First-principles data

We ran r²SCAN on Hf4TeSe3 in C2 (+1.6% biaxial strain in the (010) plane) and found that its cell parameter a is 5.185 Å, its b lattice parameter is 12.33 Å, its c-axis length is 5.183 Å, its volumetric mass density is 10.81 g/cm3, its avg. NN distance rNN is 2.741 Å and its shortest bond length from Se to its first coordination sphere is 2.717 Å.